First-principles data

Q: What does ωB97X-D3(BJ) give for gaseous WI2⁺ (quartet, cation of: tungsten diiodide)?
A: The W partial atomic charge (Hirshfeld) is 0.56 e, the Hirshfeld partial charge on each iodine atom is 0.22 e, the Hirshfeld spin population on the W atom is 3.00 and the Hirshfeld spin population per I atom is 0.00.

Q: What does ωB97X-D3(BJ) give for gaseous W(OH)⁺ (quintet, cation of: hydroxotungsten)?
A: The W partial atomic charge (Hirshfeld) is 0.96 e, the Hirshfeld charge on the hydroxyl group is 0.04 e, the Hirshfeld spin population on the W atom is 3.93 and the Hirshfeld spin population on the hydroxo ligand is 0.07.